Simulation summary

- Bi₂Au₈Sb (C2/m): r²SCAN (remark: doubtful) a-axis lattice constant 7.795 Å